Calculated properties

r2SCAN meta-GGA gives TaSc$_{2}$N$_{3}$ [No. 194] a ΔE$_{f}$ of -1.98 eV atom⁻¹.

r2SCAN+rVV10 predicts that SnSr$_{2}$Se$_{4}$ [No. 40] has a ΔE$_{f}$ of -1.47 eV atom⁻¹.

r2SCAN+rVV10 predicts that CdLi$_{2}$Se$_{2}$ [No. 160] has a ΔE$_{f}$ of -1.12 eV atom⁻¹.

r2SCAN+rVV10 gives BaK$_{3}$SbTe [No. 51] a ΔE$_{f}$ of -1.10 eV atom⁻¹.